Computed values

| compound | space group | system | method | remark | result |
|---|---|---|---|---|---|
| GaAl7N8 | Cm | Na-for-Ga substitution, alloy with ordered site occupancies, growth conditions best suited to forming the defect, μ_Na − μ_Na(elemental) = -0.15 eV, μ_Ga − μ_Ga(elemental) = -0.27 eV | r2SCAN with HSE06 band edges + a polaron self-interaction correction | not checked against measurements | ΔEf(q = -1) with the Fermi energy at the VBM 6.82 eV |
| alpha-quartz silicon(IV) oxide | P3_221 | N-for-O substitution complexed with a Ge-for-Si substitution, charge +1, spin 1, about C1 symmetry, nucleus: O with 2 Si at 1.58 to 1.63 Å, 2.65 Å from the atom with the most spin | HSE06 | - | ¹⁷O hyperfine coupling (Axx + Ayy + Azz)/3 -3.94 MHz; anisotropic ¹⁷O hyperfine coupling constant b (A∥ = a + 2b) -2.67 MHz; quadrupolar coupling constant χ of oxygen-17 -4.97 MHz; quadrupolar asymmetry parameter ηQ 0.21; integrated spin magnetization in the atom's Voronoi volume 0.030 electrons; integrated s spin density inside the atomic PAW sphere 0.001 electrons |
| N on O's site in amorphous InGaZnO4 | - | at an O site originally bonded to Ga at 1.82 Å, In at 2.10 Å, In at 2.11 Å, Fermi level at the conduction band minimum, against ½N2 and ½O2 | HSE06 | a learned potential made the glass; not checked against measurements, and a related check on crystals missed; a single hole may be bound too weakly; one site in one model | E_form, charge state 0 4.50 eV |
| abstraction reaction CrO2Cl2 + H → CrO2Cl + HCl in the gas phase | - | - | transition-state theory with Eckart tunneling on PW6B95-D3(BJ)//ωB97X-D3(BJ) | not checked against measurements | log10 k_HPL at 100 °C (k in cm³/molecule/s) -11.3; log10 k_HPL at 200 °C (k in cm³/molecule/s) -11.1; log10 k_HPL at 300 °C (k in cm³/molecule/s) -10.9; log10 k_HPL at 400 °C (k in cm³/molecule/s) -10.7 |
| O diffusing outward at the Rh(111) surface | - | O coverage 5.3 atoms/nm² (3 per cell), most weakly bound atom moving from its most stable subsurface site (depth ≤ 2.15 Å) to its most stable surface site, the rest staying adsorbed | rev-vdW-DF2 | not checked against measurements | overall energy barrier without zero-point correction 0.12 eV; zero-point vibrational energy (ZPVE) correction to the barrier height -0.03 eV; pre-exponential factor at 300 °C 8.2e+12 s⁻¹ |
| CH2CNH/IrSi(011), Si-terminated, axes b < a < c | - | - | RPBE//rev-vdW-DF2 | the same calculation in rev-vdW-DF2 missed its lab check | adsorption energy E_ads (negative = bound) -1.64 eV; E_form (ref. CH4(g), NH3(g), H2(g)) 2.79 eV |
| gas-phase ion-pair formation e⁻ + MoCp(allyl)(CO) → Mo(allyl)(CO)⁺ + Cp⁻ + e⁻ | - | - | B2GP-PLYP-D3(BJ)//ωB97X-D3(BJ) | not checked against measurements; a ground state's spin is unsure | reaction threshold energy from thermochemistry at 0 K 9.66 eV |
| MgCp2 adsorbed on Si(100)-(2×1), with one OH and one H on each dimer, and every OH on the same side of the row | - | intact molecule, surface coverage 0.85 nm^-2 | r2SCAN+rVV10 | - | surface distortion energy 0.28 eV; ΔE_def of the adsorbate 0.38 eV; interaction energy of the deformed adsorbate and surface -1.34 eV; E_ads,nl (nonlocal dispersion part of the adsorption energy) -0.47 eV |
| Ge-substituted rutile TiO2 (4 Ge_Ti per 8-f.u. cell) | - | space group Cm, single quasi-random configuration, relaxed stress-free cell | r2SCAN+rVV10 | not checked against measurements | effective coordination number of Ge 6; Δr_max(Ge) from the ideal site 0.04 Å; Δr_max(O) from the ideal site 0.07 Å |
| Al2Ti | Cmmm | Al-rich by 0.2 at.%, lattice parameter a smaller than b | PBEsol + dilute-defect thermodynamics | the same calculation in r2SCAN missed its lab check on diffusion in compounds | Ea,eff for V_Al-mediated diffusion along [001] at 300 °C (formation + migration) 3.17 eV; Arrhenius activation energy of Dc for the Al antisite-vacancy pair at 300 °C, including defect formation and migration 3.38 eV; Arrhenius activation energy of Dc for the Ti antisite-vacancy pair at 300 °C, including defect formation and migration 5.55 eV; effective diffusion activation energy, interstitial Al, c direction, 300 °C, including formation and migration contributions 3.59 eV |
| alpha-aluminum(III) oxide | - | Zr at an interstitial site, at the energy minimum of the migration path | PBEsol | a rival form or path lies close; not checked against measurements | min eig(Pij), elastic dipole tensor, q = +2, EF − E_VBM = 0 (positive for expansion) 34.3 eV; middle eigenvalue of the elastic dipole tensor, charge state +2, EF at the valence band maximum (positive for lattice expansion) 34.3 eV; largest eigenvalue of the defect force-dipole tensor at charge +2, with the Fermi level at the valence band edge (positive when the defect expands the lattice) 56.8 eV |
| aqueous half-reaction [VO2(OH)2]⁻ + H2O + H⁺ + e⁻ ⇌ [VO(OH)3(H2O)]⁻ | - | - | r2SCAN-D4/SMD//B3LYP-D4 with no outer waters | the same calculation in ωB97M-V/SMD missed its lab check; the method's mean absolute error on like measurements is 0.26 V | standard redox potential (vs. SHE) -0.36 V |
| gas-phase silylation Si(CH3)3(N(CH3)2) + Si2H6 → CH3N(CH3)Si(CH3)2SiH3 + SiH3CH3 | - | - | ωB97M-V//ωB97X-D3(BJ) | not checked against measurements | activation enthalpy at 298 K relative to the separated reactants on the singlet surface 328.9 kJ mol⁻¹ |
| YAl3N4 | Cm | Mo-for-Al substitution, ordered compound, not a random alloy, Wyckoff site 2a, 4 × N at d_avg = 1.95 Å, Δμi = 0 for every element i (relative to the pure element) | r2SCAN with HSE06 band edges | not checked against measurements | formation energy (EF = Eg/2) 2.55 eV; most stable charge state with the Fermi level at midgap 2 e |
| loss of one H atom from adsorbed HCN to the Ru(0001) surface, leaving CN* and H* | - | - | r2SCAN+rVV10//rev-vdW-DF2 | the same calculation in rev-vdW-DF2 missed its lab check | activation energy from the adsorbed reactant 0.71 eV; Ea,app (from the gas-phase reactant) -1.60 eV |
| copper | Fm-3m | Cl interstitial migration | PBEsol on rescaled r2SCAN geometries | not checked against measurements; the small cell strains the interstitial, raising its energy; the small cell strains the saddle, raising its energy | activation barrier for 3D migration neglecting zero-point vibrational energy 0.30 eV; migration energy Em for three-dimensional diffusion including r2SCAN ZPE 0.29 eV |
| amorphous HfO2 with 6.7 F/nm² | - | ligand transfer F* + AlCl(CH3)2 → Cl* + AlF(CH3)2, which hands Cl to a top Hf atom (originally bonded to 5 F and 1 O), 1.19 nm^2 surface supercell | transition-state theory on RPBE//r2SCAN+rVV10 | r2SCAN+rVV10 missed its lab check on barriers; a higher saddle may lie on the way; a lower path may exist; one patch of a glass that a learned potential made; the barrier may be largely the molecule's release from another site; the products lie above the transition state; the surface is metastable, as it has a lower form | log10 of the rate coefficient in s⁻¹ for crossing the activation barrier from the adsorbed state, 150 °C 1.5; log10 of the rate coefficient in s⁻¹ for crossing the activation barrier from the adsorbed state, 250 °C 3.6; log10 of the rate coefficient in s⁻¹ for crossing the activation barrier from the adsorbed state, 350 °C 5.0 |
| surface reaction N2H4(ads) + Br(ads) → NH2NH(ads) + HBr(ads) on N/Ti-terminated TiN(100) | - | - | r2SCAN+rVV10//rev-vdW-DF2 | the same calculation in rev-vdW-DF2 missed its lab check; freeing the products takes more than this barrier; a lower minimum lies just before the saddle; only an estimate, as no saddle converged; a reactant or product has no intact minimum | activation energy relative to the separately adsorbed reactants 1.64 eV |
| gas-phase reaction HfCpCl3 + SiH3OSiOSiH3 → Hf(SiCl(OSiH3)2)CpCl2 | - | second reactant: a molecular model of a twofold Si, which is a silylene; surface modeled: silica | transition-state theory with Eckart tunneling on ωB97M-V//ωB97X-D3(BJ) | not checked against measurements; another of the model's groups binds in the highest saddle, which may lie too low; overstated, as the saddle lies below the reactants | common logarithm of the limiting high-pressure reaction probability per collision at 100 °C -3.1; common logarithm of the limiting high-pressure reaction probability per collision at 200 °C -4.2; common logarithm of the limiting high-pressure reaction probability per collision at 300 °C -4.8; common logarithm of the limiting high-pressure reaction probability per collision at 400 °C -5.3 |
| amorphous In-Ga-Zn oxide (In:Ga:Zn = 1:3:2) | - | O atom (bonded to 1 In, 1 Ga and 1 Zn at 1.82 to 2.11 Å), defect-free, quenched sample 5 | HSE06 on r2SCAN geometries | such values missed their lab check; a learned potential made the glass | ¹⁷O quadrupolar coupling constant C_Q 5.38 MHz |
| gaseous Cu(NH3) | - | name: amminecopper | r2SCAN-D4//ωB97X-D3(BJ) | not checked against measurements; the ion is at best metastable | adiabatic electron affinity 0.32 eV; E(neutral) − E(anion) at the anion's equilibrium geometry 0.39 eV |
| rutile germanium(IV) oxide | - | Y-for-Ge substitution, most stable configuration of each charge state | DD-r2SCAN | the supercell may bias an open shell's anisotropy; not checked against measurements | lowest eigenvalue of the elastic dipole tensor in charge state 0 (positive for lattice expansion) 22.8 eV; middle principal value of the elastic dipole tensor Pij at q = 0 (positive = expands the crystal) 29.3 eV; P1 in the 0 charge state (elastic dipole principal values ordered P1 ≥ P2 ≥ P3, positive for dilatation of the crystal) 37.9 eV |
| organosilicate glass (SiCOH) with one methyl group to three Si (modelled as Si30C10O55H30) | - | reaction Si-CH3 + HF → Si-F + CH4 of one molecule with one Si-CH3 bond, at one 1.83 Å bond picked for a low product, with the attacked Si bonded to 3 O and 1 C, and the leaving C to 3 H and 1 Si at angles of 110°, 111° and 112° to the bond | PBE0-D3(BJ) on r2SCAN+rVV10 geometries | the glass is a bond-switching model | computed Γ-point band gap of the cell before the molecule is introduced 8.00 eV; computed Γ-point electronic gap of the cell in the initial state (molecule in place, not yet reacted) 7.91 eV; computed Eg(Γ) at the transition state 7.88 eV; computed Γ–Γ gap of the periodic cell in the product configuration 8.10 eV |
| CsCl-structured RhAl(110) with 1 O adatom/cell | - | periodic surface cell of 100 Å² | PBEsol + Boltzmann transport | the same calculation in r2SCAN missed its lab check on pure metals; a wider cell would probably scatter more | diffuse scattering fraction 1 - p (0 for specular scattering) 0.318; direction-averaged (ρ − ρ_bulk)·d per surface of a thick film 8.80 μΩ cm nm; thickness-normalised excess resistivity Δρ·d for one surface of a thick film, current in the [001] direction 10.24 μΩ cm nm; thickness-normalised excess resistivity Δρ·d for one surface of a thick film, current in the [1-10] direction 7.33 μΩ cm nm; diffuse scattering cross-section per defect, σ_diff 21.6 Å²; Δ(ρt)/nd with nd in nm⁻² (clean surface as reference) 5.99 μΩ cm nm |
| gas-phase dissociative electron attachment e⁻ + Zr(OMe)3 → Zr(OMe)2⁻ + OCH3 | - | - | r2SCAN-D4//ωB97X-D3(BJ) | not checked against measurements | reaction threshold energy from thermochemistry at 0 K 4.49 eV |
| bare Mo(110) | - | Hf atom (bonded to 10 C and 2 Cl, and to 2 Mo of the surface) of intact adsorbed HfCp2Cl2, coverage 0.89 per nm² | RPBE ΔSCF on r2SCAN+rVV10 geometries | not checked against measurements; at best metastable, as a reacted form is lower; less sure for a transition metal in a compound | core-level Hf 4f7/2 binding-energy shift (relative to Hf bonded to 2 Cl and 10 C in gaseous HfCp2Cl2, after adding the adsorbate-free surface's work function) -1.32 eV |
| AlMe2Cl adsorbed on bare cubic TaN(100), distorted | - | intact molecule, surface coverage 0.65 nm^-2 | vdW-DF2 | the thin slab distorts; the surface is metastable, as it has a lower form | shortest Cl-Ta bond length between adsorbate and surface 2.65 Å |
| the aqueous cleavage of the Si-C bond of SiF3-CH3 (a cluster model of a low-k organosilicate) by OH⁻ | - | 6 further explicit waters, etchant at 1 mol/L, associative path | ωB97M-V/SMD//B3LYP-D4 | this method missed its lab check | ΔG‡ component at 25 °C from the electronic energy in vacuum 145.9 kJ mol⁻¹; continuum solvation contribution to ΔG‡ at 25 °C 1.6 kJ mol⁻¹; zero-point component ΔE_ZPE of the Gibbs activation energy at 25 °C -12.5 kJ mol⁻¹; thermal correction to ΔH‡ at 25 °C (ZPE not included) -2.6 kJ mol⁻¹; −TΔS‡ at 25 °C 6.6 kJ mol⁻¹ |
| Si2N2O | - | recoiling O atom, sinoite structure, axes c < b < a, bonded to 2 Si, 200-atom cell at 0 K, kicked along [-0.25 0.08 -1], 75° from pointing at a bonded neighbour, on a line that passes 0.5 Å from the Si atom 4.8 Å ahead | r2SCAN molecular dynamics | this method missed its lab check in oxides; from the kinematics of one head-on collision with a free atom | minimum incident H ion energy to transfer the threshold displacement energy (any surviving defect) 46.6 eV; minimum incident He ion energy to transfer the threshold displacement energy (any surviving defect) 16.2 eV; minimum incident B ion energy to transfer the threshold displacement energy (any surviving defect) 10.8 eV; minimum incident F ion energy to transfer the threshold displacement energy (any surviving defect) 10.5 eV; minimum incident Ar ion energy to transfer the threshold displacement energy (any surviving defect) 12.7 eV; minimum incident As ion energy to transfer the threshold displacement energy (any surviving defect) 17.9 eV |
| bare W(110) | - | ordered monolayer of the phosphonic acid C4H11O3P (R-PO(OH)2 → RPO3H* + ½ H2, R = butyl), 4.72 molecules per nm², 1 per cell | BEEF-vdW on rev-vdW-DF2 geometries | this kind of calculation missed its lab check; such changes were mostly too negative | work function change upon coating -3.05 eV |
| gas-phase dipolar dissociation e⁻ + YCl → Y⁺ + Cl⁻ + e⁻ | - | - | ωB97M-V//ωB97X-D3(BJ) | not checked against measurements; a ground state's spin is unsure; spin-contaminated | reaction threshold energy from thermochemistry at 0 K 7.80 eV |
| (111) facet of CaF2 | - | reaction Ca* + 2 F* + NH3(g) → Ca vacancy + CaF2(NH3)(g) at a top Ca atom (originally bonded to 7 F), 1.52 nm^2 surface supercell | HSE06-D3(BJ)//r2SCAN+rVV10 | not checked against measurements | overall energy of reaction per atom etched 5.50 eV |